Calculated properties

1. C12Hf18Te5 (P-62m, No. 189): DFT-r2SCAN (remark: with most of the surface rearranged) ⟨γ⟩_Wulff 0.58 J/m^2, fraction of the Wulff shape covered by the predominant {hkl} family 80 %, elongation of the Wulff shape 1
2. Cs3CuS4SeW (P2_1/m, No. 11): r2SCAN+rVV10 ⟨γ⟩_Wulff 0.22 J/m^2, fraction of the Wulff shape covered by the predominant {hkl} family 37 %, Wulff shape flatness 1.14, elongation of the Wulff shape 1.11, formation energy of a 5 nm nanoparticle -0.997 eV atom⁻¹
3. PbVW12 (I4/mmm, No. 139): DFT-r2SCAN ⟨γ⟩_Wulff 0.62 J/m^2, fraction of the Wulff shape covered by the predominant {hkl} family 86 %, Wulff shape flatness 11.93, elongation of the Wulff shape 1, ECS sphericity 0.40
4. Sr3Ru3O13 (P-1): DFT-r2SCAN (remark: with most of the surface rearranged) ⟨γ⟩_Wulff 0.22 J/m^2, fraction of the Wulff shape covered by the predominant {hkl} family 69 %, Wulff shape flatness 4.66, elongation of the Wulff shape 1.09, ECS sphericity 0.62, formation energy of a 5 nm nanoparticle -1.641 eV atom⁻¹
5. CaIrO3 (C2/m, No. 12): DFT-r2SCAN ⟨γ⟩_Wulff 1.08 J/m^2, fraction of the Wulff shape covered by the predominant {hkl} family 38 %, Wulff shape flatness 1.22, elongation of the Wulff shape 1.05, ECS sphericity 0.87, formation energy of a 5 nm nanoparticle -1.676 eV atom⁻¹
6. Hg2N11Zr12 (P-3m1, No. 164): DFT-r2SCAN ⟨γ⟩_Wulff 1.30 J/m^2, fraction of the Wulff shape covered by the predominant {hkl} family 49 %, Wulff shape flatness 1.86, elongation of the Wulff shape 1, ECS sphericity 0.80, formation energy of a 5 nm nanoparticle -1.565 eV atom⁻¹
7. C3Hf4O (Pm-3m, No. 221): DFT-PBEsol ⟨γ⟩_Wulff 1.77 J/m^2, fraction of the Wulff shape covered by the predominant {hkl} family 100 %, Wulff shape flatness 1, elongation of the Wulff shape 1, ECS sphericity 0.81, formation energy of a 5 nm nanoparticle -1.226 eV atom⁻¹
8. CdP6Si42Zn6 (P-31m, No. 162): r2SCAN+rVV10 ⟨γ⟩_Wulff 0.35 J/m^2, fraction of the Wulff shape covered by the predominant {hkl} family 84 %, Wulff shape flatness 9.32, elongation of the Wulff shape 1, ECS sphericity 0.46
9. Cs2Sc6GeTe8 (P-31m): r2SCAN+rVV10 ⟨γ⟩_Wulff 0.42 J/m^2, fraction of the Wulff shape covered by the predominant {hkl} family 45 %, Wulff shape flatness 1.55, elongation of the Wulff shape 1, ECS sphericity 0.87, formation energy of a 5 nm nanoparticle -1.276 eV atom⁻¹
10. K5As4 (P1): r2SCAN+rVV10 (remark: with most of the surface rearranged) ⟨γ⟩_Wulff 0.24 J/m^2, fraction of the Wulff shape covered by the predominant {hkl} family 40 %, Wulff shape flatness 1.57, elongation of the Wulff shape 1.43, ECS sphericity 0.85, formation energy of a 5 nm nanoparticle -0.422 eV atom⁻¹
11. Cu6H2NiOs6Ru3Zn2 (P3m1, No. 156): DFT-r2SCAN ⟨γ⟩_Wulff 0.62 J/m^2, fraction of the Wulff shape covered by the predominant {hkl} family 82 %, Wulff shape flatness 8.41, elongation of the Wulff shape 1, ECS sphericity 0.48
12. GeSbSiTeZr2 (Pmm2, No. 25): DFT-r2SCAN ⟨γ⟩_Wulff 0.72 J/m^2, fraction of the Wulff shape covered by the predominant {hkl} family 52 %, Wulff shape flatness 2.48, elongation of the Wulff shape 1, ECS sphericity 0.79, formation energy of a 5 nm nanoparticle -0.591 eV atom⁻¹
13. O22Sr19 (P4/mmm, No. 123): DFT-r2SCAN ⟨γ⟩_Wulff 0.32 J/m^2, fraction of the Wulff shape covered by the predominant {hkl} family 62 %, Wulff shape flatness 3.21, elongation of the Wulff shape 1, ECS sphericity 0.68, formation energy of a 5 nm nanoparticle -2.670 eV atom⁻¹
14. CsMo20P16Sb8 (P-6m2, No. 187): DFT-PBEsol ⟨γ⟩_Wulff 0.42 J/m^2, fraction of the Wulff shape covered by the predominant {hkl} family 82 %, Wulff shape flatness 8.61, elongation of the Wulff shape 1, ECS sphericity 0.47
15. Ag3CdNa8 (P422, No. 89): r2SCAN+rVV10 ⟨γ⟩_Wulff 0.43 J/m^2, fraction of the Wulff shape covered by the predominant {hkl} family 33 %, Wulff shape flatness 1, elongation of the Wulff shape 1.04, ECS sphericity 0.97, formation energy of a 5 nm nanoparticle 0.098 eV atom⁻¹
16. dolomite-type B2O6SnSr (R-3, No. 148): DFT-r2SCAN ⟨γ⟩_Wulff 0.88 J/m^2, fraction of the Wulff shape covered by the predominant {hkl} family 44 %, Wulff shape flatness 1.06, elongation of the Wulff shape 1, ECS sphericity 0.91, formation energy of a 5 nm nanoparticle -2.538 eV atom⁻¹
17. N2Sr2Zn (I4/mmm, No. 139): r2SCAN+rVV10 ⟨γ⟩_Wulff 0.81 J/m^2, fraction of the Wulff shape covered by the predominant {hkl} family 55 %, Wulff shape flatness 1, elongation of the Wulff shape 1.31, ECS sphericity 0.84, formation energy of a 5 nm nanoparticle -0.634 eV atom⁻¹
18. CuKO2 (Pnma, No. 62): r2SCAN+U ⟨γ⟩_Wulff 0.35 J/m^2, fraction of the Wulff shape covered by the predominant {hkl} family 46 %, Wulff shape flatness 1.81, elongation of the Wulff shape 3.34, ECS sphericity 0.69, formation energy of a 5 nm nanoparticle -1.058 eV atom⁻¹
19. CsNiO9V3 (P-6c2, No. 188): DFT-r2SCAN ⟨γ⟩_Wulff 0.42 J/m^2, Wulff shape flatness 1.55, elongation of the Wulff shape 1, formation energy of a 5 nm nanoparticle -2.309 eV atom⁻¹
20. Mg3S9Y4 (I4_1/amd, No. 141), face: (0 0 1): DFT-r2SCAN ⟨γ⟩_Wulff 0.62 J/m^2, fraction of the Wulff shape covered by the predominant {hkl} family 47 %, Wulff shape flatness 1.01, elongation of the Wulff shape 1, ECS sphericity 0.92, formation energy of a 5 nm nanoparticle -1.958 eV atom⁻¹
21. C3Ca2 (Pa-3, No. 205): r2SCAN+rVV10 ⟨γ⟩_Wulff 0.93 J/m^2, fraction of the Wulff shape covered by the predominant {hkl} family 93 %, Wulff shape flatness 1, elongation of the Wulff shape 1, ECS sphericity 0.88, formation energy of a 5 nm nanoparticle -0.130 eV atom⁻¹
22. Fe2O4Sr (I422, No. 97): r2SCAN+U ⟨γ⟩_Wulff 0.42 J/m^2, fraction of the Wulff shape covered by the predominant {hkl} family 65 %, Wulff shape flatness 1, elongation of the Wulff shape 1.35, ECS sphericity 0.86, formation energy of a 5 nm nanoparticle -1.896 eV atom⁻¹
23. KSb2Sc2 (I4/mmm, No. 139), face: (0 0 1): r2SCAN+rVV10 ⟨γ⟩_Wulff 0.50 J/m^2, Wulff shape flatness 2.63, elongation of the Wulff shape 1, ECS sphericity 0.79, formation energy of a 5 nm nanoparticle -0.659 eV atom⁻¹, relative area of the {001} form in the equilibrium morphology 34 %
24. NbSbTa (P4/nmm, No. 129): DFT-r2SCAN ⟨γ⟩_Wulff 0.33 J/m^2, fraction of the Wulff shape covered by the predominant {hkl} family 83 %, Wulff shape flatness 9.35, elongation of the Wulff shape 1, ECS sphericity 0.46
25. Al5ILiSb5 (Pmn2_1, No. 31): r2SCAN+rVV10 ⟨γ⟩_Wulff 0.42 J/m^2, fraction of the Wulff shape covered by the predominant {hkl} family 63 %, Wulff shape flatness 2.94
26. Mn4SnSe8 (F-43m): DFT-r2SCAN ⟨γ⟩_Wulff 0.21 J/m^2, fraction of the Wulff shape covered by the predominant {hkl} family 97 %, Wulff shape flatness 1, elongation of the Wulff shape 1, ECS sphericity 0.82, formation energy of a 5 nm nanoparticle -0.604 eV atom⁻¹
27. Re4SiTi3 (Im-3m, No. 229): DFT-r2SCAN (remark: with most of the surface rearranged) ⟨γ⟩_Wulff 2.75 J/m^2, fraction of the Wulff shape covered by the predominant {hkl} family 53 %, Wulff shape flatness 1, elongation of the Wulff shape 1, ECS sphericity 0.98, formation energy of a 5 nm nanoparticle -0.106 eV atom⁻¹
28. KO6Th2Y (P-3m1, No. 164): DFT-r2SCAN ⟨γ⟩_Wulff 0.68 J/m^2, fraction of the Wulff shape covered by the predominant {hkl} family 71 %, Wulff shape flatness 1.25, elongation of the Wulff shape 1, ECS sphericity 0.85, formation energy of a 5 nm nanoparticle -3.510 eV atom⁻¹
29. B3O6Y (Ibam, No. 72): DFT-r2SCAN ⟨γ⟩_Wulff 0.77 J/m^2, fraction of the Wulff shape covered by the predominant {hkl} family 37 %, Wulff shape flatness 1.11, elongation of the Wulff shape 1.22, ECS sphericity 0.89, formation energy of a 5 nm nanoparticle -2.904 eV atom⁻¹
30. KNaBa4C12H7 (P3m1, No. 156): DFT-r2SCAN ⟨γ⟩_Wulff 0.34 J/m^2, fraction of the Wulff shape covered by the predominant {hkl} family 81 %, Wulff shape flatness 8.83, elongation of the Wulff shape 1, ECS sphericity 0.47
31. KMn2N2 (I4/mmm, No. 139): DFT-r2SCAN ⟨γ⟩_Wulff 0.51 J/m^2, Wulff shape flatness 1.94, elongation of the Wulff shape 1, formation energy of a 5 nm nanoparticle -0.368 eV atom⁻¹
32. Al3I2Li5Se6 (I-43m, No. 217): r2SCAN+rVV10 (remark: with most of the surface rearranged) ⟨γ⟩_Wulff 0.52 J/m^2, fraction of the Wulff shape covered by the predominant {hkl} family 60 %, Wulff shape flatness 1, elongation of the Wulff shape 1, formation energy of a 5 nm nanoparticle -1.147 eV atom⁻¹